Simulation summary

formula, system, method, result
macedonite (O3PbTi), +2.4% [110] uniaxial strain, PBEsol, strain energy 4.131 meV atom⁻¹
pyrochlore Bi2O7Rh2, -, LDA, "near-Fermi-level density of states (DOS, window half-width ≈ 0.4 eV) 0.377 states/eV per atom"